{"compound": "V4InSnC2", "space_group": "P-6m2", "method": "OFR2", "mean density of states in a window of roughly ±0.2 eV centred on EF [states/eV per atom]": 0.727}
{"compound": "CoCuSn4", "space_group": "P4/mmm", "method": "MACE-MPA-0 (machine-learned potential)", "heat of formation [eV per atom]": -0.03}